{"formula": "ordered Hf0.5Zr0.5O2", "sg": "Cmmm, #65", "case": "substitutional Er on the Zr site (Er_Zr)", "xc": "hybrid DFT (HSE06)", "erbium displacement from the lattice site in the +1 charge state [Å]": 0.09}